DFT results

We ran transition-state theory on r²SCAN+rVV10 on bis(ethylcyclopentadienyl)ruthenium adsorbed on bare Cu(110) slab (cell footprint 1.08 nm²) (remark: crowded by its periodic images) and found that its Arrhenius activation energy of molecular desorption at 250 °C is 1.26 eV, its log10 of the pre-exponential for desorption of the adsorbed molecule without reaction, in s⁻¹, at 250 °C is 17.1, its log10(k_des/s⁻¹) for molecular desorption at 150 °C is 2.1, its log10(k_des/s⁻¹) for molecular desorption at 250 °C is 5.0, its log10(k_des/s⁻¹) for molecular desorption at 350 °C is 6.9 and its log10(k_des/s⁻¹) for molecular desorption at 450 °C is 8.3.
When MoO2Br2 adsorbed on a full inhibitor layer of butanethiol (bound by BuSH → C4H9S* + ½ H2; 6.1 per nm²), less one molecule per cell, on bare W(110) (1.48 nm² cell) is calculated with transition-state theory on r²SCAN+rVV10 (remark: not checked against measurements; it binds more strongly between the inhibitors; the adsorbed precursor is ionized, so this holds only at about one per cell; the reference layer relaxed to a lower form; with estimated vibrations), the Arrhenius activation energy of molecular desorption at 400 °C is 0.97 eV, the log10 of the pre-exponential for desorption of the adsorbed molecule without reaction, in s⁻¹, at 400 °C is 17.0, the log10(k_des/s⁻¹) for molecular desorption at 250 °C is 7.6, the log10(k_des/s⁻¹) for molecular desorption at 400 °C is 9.7 and the log10(k_des/s⁻¹) for molecular desorption at 550 °C is 11.0.
When MoCl5 adsorbed on a full inhibitor layer of butylamine (bound by BuNH2 → C4H10N* + ½ H2; 5.6 per nm²), less one molecule per cell, on bare TiN(100) (1.78 nm² cell) is calculated with transition-state theory on rev-vdW-DF2//r²SCAN+rVV10 (remark: not checked against measurements; with estimated vibrations), the Arrhenius activation energy of molecular desorption at 400 °C is 2.40 eV, the log10(k_des/s⁻¹) for molecular desorption at 250 °C is -3.8, the log10(k_des/s⁻¹) for molecular desorption at 400 °C is 1.3 and the log10(k_des/s⁻¹) for molecular desorption at 550 °C is 4.6.
We ran transition-state theory on HSE06-D3(BJ)//r²SCAN+rVV10 on dicarbonyl(cyclopentadienyl)cobalt adsorbed on a full inhibitor layer of bis(dimethylamino)dimethylsilane (bound by SiMe2(NMe2)2 + H* → SiC4H12N* + C2H7N; 2.1 per nm²) on amorphous SiO2 with 4.1×10¹⁴ OH/cm² (cell footprint 1.45 nm²) (remark: not checked against measurements; one patch of a glass that a learned potential made; the slab has a lower form; with estimated vibrations) and found that its Arrhenius activation energy of molecular desorption at 250 °C is 0.55 eV, its log10(k_des/s⁻¹) for molecular desorption at 150 °C is 10.6, its log10(k_des/s⁻¹) for molecular desorption at 250 °C is 11.9 and its log10(k_des/s⁻¹) for molecular desorption at 350 °C is 12.7.
We ran transition-state theory on HSE06-D3(BJ)//r²SCAN+rVV10 on 1-octanethiol adsorbed on amorphous HfO2 with 6.7×10¹⁴ OH/cm² (cell footprint 2.39 nm²) (remark: not checked against measurements; one patch of a glass that a learned potential made) and found that its Arrhenius activation energy of molecular desorption at 250 °C is 1.66 eV, its log10(k_des/s⁻¹) for molecular desorption at 150 °C is -0.3, its log10(k_des/s⁻¹) for molecular desorption at 250 °C is 3.5, its log10(k_des/s⁻¹) for molecular desorption at 350 °C is 6.1 and its log10(k_des/s⁻¹) for molecular desorption at 450 °C is 7.9.
When HfCl4 adsorbed on a full inhibitor layer of aniline (bound by aniline → aniline*; 0.9 per nm²) on a-Al2O3 (F coverage: 7.2 nm⁻²) (cell footprint 1.11 nm²) is calculated with transition-state theory on ωB97M-V//r²SCAN+rVV10 (remark: not checked against measurements; one patch of a glass that a learned potential made; the slab has a lower form; with estimated vibrations), the Arrhenius activation energy of molecular desorption at 250 °C is 1.48 eV, the log10(k_des/s⁻¹) for molecular desorption at 150 °C is 0.5, the log10(k_des/s⁻¹) for molecular desorption at 250 °C is 3.9 and the log10(k_des/s⁻¹) for molecular desorption at 350 °C is 6.1.
When bis(cyclopentadienyl)dimethylhafnium adsorbed on a full inhibitor layer of butanal (bound by butanal → C4H7O* + ½ H2; 3.8 per nm²), less one molecule per cell, on bare Ru(0001) (1.57 nm² cell) is calculated with transition-state theory on rev-vdW-DF2//r²SCAN+rVV10 (remark: not checked against measurements; the inhibitors move aside, over an unknown barrier; with estimated vibrations), the Arrhenius activation energy of molecular desorption at 250 °C is 0.66 eV, the log10(k_des/s⁻¹) for molecular desorption at 150 °C is 9.9, the log10(k_des/s⁻¹) for molecular desorption at 250 °C is 11.4 and the log10(k_des/s⁻¹) for molecular desorption at 350 °C is 12.4.
When bis(cyclopentadienyl)ruthenium adsorbed on amorphous InGaZnO4 with 6.9×10¹⁴ OH/cm² (cell footprint 1.16 nm²) is calculated with transition-state theory on rev-vdW-DF2//r²SCAN+rVV10 (remark: not checked against measurements; one patch of a glass that a learned potential made; the slab has a lower form), the Arrhenius activation energy of molecular desorption at 250 °C is 0.73 eV, the log10(k_des/s⁻¹) for molecular desorption at 150 °C is 7.8, the log10(k_des/s⁻¹) for molecular desorption at 250 °C is 9.5, the log10(k_des/s⁻¹) for molecular desorption at 350 °C is 10.6 and the log10(k_des/s⁻¹) for molecular desorption at 450 °C is 11.4.
When (1,3-cyclohexadiene)(p-cymene)ruthenium adsorbed on bare Mo(110) (1.12 nm² cell) is calculated with transition-state theory on rev-vdW-DF2//r²SCAN+rVV10 (remark: this method missed its lab check on desorption; crowded by its periodic images; the adsorbed molecule has a nearly broken bond), the Arrhenius activation energy of molecular desorption at 250 °C is 5.03 eV, the log10(k_des/s⁻¹) for molecular desorption at 150 °C is -39.6, the log10(k_des/s⁻¹) for molecular desorption at 250 °C is -28.2, the log10(k_des/s⁻¹) for molecular desorption at 350 °C is -20.4 and the log10(k_des/s⁻¹) for molecular desorption at 450 °C is -14.8.